Computed values

[DD-r²SCAN] zinc-blende GaAs in F-43m, Cu on Ga's site next to Se on As's site, in its lowest form at each charge: lowest principal value of the elastic dipole (positive if it expands the crystal) (charge -1, Fermi level at the valence band top) = -2.0 eV, middle principal value of the elastic dipole (positive if it expands the crystal) (charge -1, Fermi level at the valence band top) = -1.4 eV, highest principal value of the elastic dipole (positive if it expands the crystal) (charge -1, Fermi level at the valence band top) = -1.4 eV
[hybrid DFT (HSE06)] hafnon (HfSiO4), substitutional vanadium on the hafnium site, in its lowest form at each charge (remark: the supercell may bias an open shell's anisotropy; not checked against measurements): lowest principal value of the elastic dipole (positive if it expands the crystal) (charge -2, Fermi level at the valence band top) = 5.9 eV, middle principal value of the elastic dipole (positive if it expands the crystal) (charge -2, Fermi level at the valence band top) = 7.0 eV, highest principal value of the elastic dipole (positive if it expands the crystal) (charge -2, Fermi level at the valence band top) = 13.9 eV